Calculated properties

formula & space group & case & method & result \\
\hline
Al$_{4}$As$_{5}$In$_{2}$P & Cm, #8 & S substituting for As (site 3 of 5), 1 in 15 & r2SCAN & a-axis length 13.57 Å; b-axis length 4.062 Å; unit cell dimension c 11.54 Å; average of the 4 shortest interatomic distances from the doping site 2.544 Å; relative change in volume per atom -0.588 % \\
cubic inverse perovskite Ca$_{3}$GeO & - & P substituting for O, 1 in 8 & r2SCAN & a-axis length 4.797 Å; average of the 6 shortest interatomic distances from the doping site 2.549 Å; relative change in volume per atom 5.242 % \\